First-principles data

AgHf$_{2}$ (I4/mmm), r2SCAN-optimized geometry by r²SCAN -> ρ₀λ product along a (constant mean free path approximation) 19.3 ×10⁻¹⁶ Ω m², ρλ along the c axis at constant λ 24.9 ×10⁻¹⁶ Ω m², resistivity scaling figure of merit ρλ (constant-λ approximation, from orientation-averaged σ) 20.9 ×10⁻¹⁶ Ω m²